At the HISS level, an O vacancy near the interface of amorphous Al2O3 on amorphous SiO2 (5.2 Å into the amorphous Al2O3 from interface 1) (remark: one site in one model; includes a wider rearrangement of the stack; the carrier is trapped on other atoms nearby; a lower structure may be missing; the same calculation in HSE06 missed its lab check) shows a (+2/0) charge transition level above the VBM of amorphous Al2O3 of 5.22 eV.